Calculated properties

HSE06 run on monoclinic hafnia, carbon–tantalum complex (C(O)–Ta(Hf)) (remark: the host may rearrange around C_O–Ta_Hf(+5); C_O–Ta_Hf(+5) may not be converged) finished: defect magnetic moment μ in the q = +5 state = 0 μ_B